## In<sub>2</sub>Ga<sub>3</sub>As<sub>5</sub> (R3m), (0001) biaxial strain, ε = +2%
GFN1-xTB (tight binding) results
energy relative to the unstrained structure: 5.929 meV per atom
average in-plane stress (tensile positive): 1.867 GPa

## IrPt<sub>3</sub>Ge<sub>2</sub>Si<sub>2</sub> (Pm), +3% equibiaxial strain in (001), other strain components zero
PET-MAD-S 1.6 (machine-learned potential) results
energy relative to the unstrained structure: 31.30 meV per atom
average in-plane stress (tensile positive): 10.03 GPa

## InGa<sub>3</sub>As<sub>3</sub>Sb (Cm), +1.5% [001] uniaxial strain
r²SCAN results
energy relative to the unstrained structure: 1.634 meV per atom
σ<sub>uniaxial</sub> (tensile > 0): 1.410 GPa

## SrMg<sub>2</sub>Bi<sub>2</sub> (P-3m1), +2.4% [11-20] uniaxial strain
GGA-PBEsol results
energy relative to the unstrained structure: 2.973 meV per atom
σ<sub>uniaxial</sub> (tensile > 0): 1.324 GPa